rVV10 predicts that the HfZrTiN₃ (010) surface (Imm2) (8.9 Å film) has a vacuum work function of 2.75 eV.
GGA-PBEsol gives a (110) slab of MgO (about 10 Å thick, with Ni for the outermost Mg) a vacuum work function of 5.62 eV.